compound & symmetry & system & theory & remark & result \\
\hline
amorphous In-Ga-Zn-O (In:Ga:Zn = 3:2:1) & - & O atom (bonded to 2 In and 1 Zn; 3.33 Å from the defect) at interstitial H (charge +1; as a hydroxyl; nearest metals Ga at 2.4 Å, In at 2.6 Å, Zn at 2.6 Å, Ga at 2.8 Å and In at 3.1 Å) & DFT-r2SCAN & not checked against measurements; a learned potential made the glass; without the cell's charged background, about 0.2 eV higher per unit of positive charge; with the core hole its sign may differ & initial-state O 1s core-level binding energy shift relative to the O average in the defect-free film 0.14 eV; ΔEB(O 1s, initial state) with respect to the same site in the defect-free cell 0.11 eV \\
P21/c HfO2 with 6.25% of the cations replaced by La and 6.25% by Nb & - & +2% biaxial strain relative to the polar phase's (001) plane, lowest-energy orientation for this phase, one Hf28La2Nb2O64 SQS cell & DFT-PBEsol & not checked against measurements & shortest pseudocubic lattice parameter 5.146 Å; pseudocubic lattice parameter bpc, with apc ≤ bpc ≤ cpc 5.158 Å; largest of the three pseudocubic cell lengths 5.357 Å \\
wurtzite AlN with Y on 16.7% of the cation sites & - & (0001) film at +3% biaxial strain, one quasi-random Al40Y8N48 cell, uniform polarization reversal through the layered hexagonal structure & r2SCAN+rVV10 & this method missed its lab check; real films switch at far lower fields & theoretical intrinsic coercivity from the steepest slope of the polarization-reversal path, forward 22.1 MV/cm; intrinsic switching field from the maximum slope of the energy path, backward 22.0 MV/cm \\
a-InGaZnO4 at a low density of 4.75 g/cm³ & - & O atom (neighbours Zn at 2.00 Å (which has 4 O), In at 2.03 Å (6 O), In at 2.09 Å (5 O); 3.78 Å from the defect) at an O vacancy (charge 0; the missing O was bonded to 3 In; nearest metals In at 1.9 Å, In at 2.1 Å, In at 2.4 Å, Ga at 3.3 Å and Ga at 3.6 Å), 1 eV line broadening, absolute energy scale set by the measured peak of ZnO & LAK with a full core hole on r2SCAN geometries & such values missed their lab check; a learned potential made the glass & oxygen K-edge XAS onset (0.25 Mb cross-section threshold) 531.01 eV; normalized first moment of the O K-edge XAS spectrum over 528–548 eV 538.25 eV; O K-edge XAS peak position (1st of 3 peaks) 534.8 eV; O K-edge absorption peak energy (2nd of 3 peaks) 538.5 eV; position of the 3rd of 3 oxygen K-edge X-ray absorption peaks 545.8 eV \\
product complex (PC) of H2O(g) + Si(OCH3)(OSiH3)3(g) → Si(OH)(OSiH3)3(g) + CH3OH(g) & - & singlet; second reactant: a molecular model of a methoxy group; surface modeled: silica & PBE0-D3(BJ)//ωB97X-D3(BJ) & not checked against measurements & ΔH_298 with respect to the isolated reactants -26.3 kJ/mol \\
the gas-phase reaction In(iPr-fmd)3 + H2O → In(OH)(iPr-fmd)2 + HiPr-fmd & - & iPr-fmd: N,N'-diisopropylformamidinato & r2SCAN-D4//PBE0-D3(BJ) & not checked against measurements & reaction enthalpy at 298 K 48.8 kJ/mol \\
Zr-site Rh in amorphous ZrB2 & - & averaged over sites & DFT-r2SCAN & not checked against measurements; a learned potential made the glass; some hops differ from the host atom's; sites were chosen for an easy hop of the host's atom & binding energy to a neighboring Zr vacancy (positive = attractive) 0.11 eV; vacancy-mechanism activation energy referenced to Zr self-diffusion, ΔEm − Eb with Eb positive for attraction -0.16 eV \\
hydroxylated monoclinic HfO2(-111), with 2.3 terminal OH and 2.3 bridging OH per nm² & - & surface O atom (bonded to H and Hf, and to W of the adsorbate; donating an H bond to O; 0.1 Å above the adsorbate-free surface's top heavy atom) beside intact adsorbed WF6, coverage 0.76 per nm² & HSE06 ΔSCF on r2SCAN+rVV10 geometries & its lab check passed, but had no case like this & O 1s binding energy (referenced to the vacuum level of the adsorbate-free surface, calibrated to one measured line) 537.28 eV; O 1s core-level shift with respect to the substrate line 2.08 eV \\
bare AlN(10-10) & - & surface Al atom (bonded to 3 N, and to Cl of the adsorbate; 0.1 Å below the adsorbate-free surface's top heavy atom) beside intact adsorbed SiMe3Cl, coverage 1.08 per nm² & PBEsol ΔSCF on r2SCAN+rVV10 geometries & its lab check passed, but had no case like this; its calibration, in a metal, may not carry over; at best metastable, as a reacted form is lower & Al 2p3/2 binding energy (referenced to the vacuum level of the adsorbate-free surface, calibrated to one measured line) 78.12 eV \\
ZrO2 in the polar orthorhombic Pca2_1 structure with La replacing 12.5% and Ce replacing 6.25% of the cations, charge-balanced by vacancies on 3.12% of the O sites & - & unstressed, one Zr26La4Ce2O62 special quasi-random structure, single-domain, long axis labelled 1, positive 3 along the polarization relative to the fluorite parent phase & DFT-PBEsol & not checked against measurements; the polar phase is strongly distorted & C11 311 GPa; C22 355 GPa; C33 353 GPa; C23 133 GPa; C13 113 GPa; C12 125 GPa \\
Al self-diffusion along the coherent interface of Al(111) with Ti-terminated TiN(111) & - & matched at 1:1 surface cells, rotated by 0°, TiN strained by -5.6% and -5.6% & RPBE & the same calculation in r2SCAN missed its lab check; an idealized interface; may depend on the cell's width & aluminum self-interstitial formation energy 2.73 eV \\
Sn single atom on defective free-standing 1H-MoSe2 monolayer with one missing Mo atom & - & - & r2SCAN+rVV10 & this method missed its lab check & −ΔE_ads at the most stable site, relative to the free atom 5.27 eV; ΔETS for atom permeation, referenced to the gas-phase atom -3.22 eV; energy relative to bulk Sn at its deepest site -1.88 eV; transition-state energy of through-layer migration, bulk tin as reference 0.17 eV; ΔE_min (ref. adatom on pristine sheet) -4.16 eV; ETS for penetration vs. adatom on the pristine sheet -2.11 eV \\
disordered RuO2 layer on Ru(0001), with 3.8 OH per nm² (a model of ruthenium's native oxide) & - & reaction Hf(NMe2)4 → C8H23HfN4* + H* (by C-H scission; Hf(NMe2)4 = tetrakis(dimethylamido)hafnium) at a full inhibitor layer of acetic acid (bound by AcOH + OH* → C2H3O2* + H2O; 3.8 per nm²), 1.57 nm² cell & optB88-vdW//r2SCAN+rVV10 & not checked against measurements; its electronic state is in doubt; one patch of a glass that a learned potential made & transition-state energy relative to the separated reactants -0.16 eV; barrier height measured from the adsorbed state 1.30 eV; change in transition-state energy due to the inhibitor (inhibited − uninhibited, most favorable site on each) 1.76 eV \\
the gas-phase ligand exchange CrO2Cl2 + BH3 → CrH(O)2Cl + BH2Cl & - & - & r2SCAN-D4//ωB97X-D3(BJ) & not checked against measurements & TS enthalpy at 298 K relative to separated reactants (singlet pathway, step 2 of 2) -39.1 kJ/mol \\
wurtzite GaN & P6_3mc & O_i, charge -1, spin 1/2, about Cs symmetry, nucleus: Ga with 1 O at 1.80 Å and 3 N at 1.93 to 1.94 Å, 3.13 Å from the atom with the most spin & PBEsol on HSE06 geometries & this charge is never the stable one; the isotropic part lacks core polarization & isotropic hyperfine parameter a(⁶⁹Ga) -32.5 MHz; axial hyperfine coupling constant b of ⁶⁹Ga (with A∥ = a + 2b) -1.47 MHz \\
gaseous Si(NEtMe)(OMe)3⁺ & - & doublet, cation of: (ethylmethylamino)trimethoxysilane & ωB97X-D3(BJ) & - & Hirshfeld charge of the silicon atom 0.59 e; net charge on the NEtMe moiety from Hirshfeld population analysis 0.57 e; stockholder (Hirshfeld) charge per MeO ligand -0.05 e; Hirshfeld spin population on the Si atom 0.03; Hirshfeld spin population of the ethylmethylamido group 0.93; sum of Hirshfeld atomic spin populations within each methoxy group 0 \\